Cd2Be4SOTe4 (C2, monoclinic)
functional: r2SCAN
mean distance from the Be site to its first shell of neighbours: 2.267 Å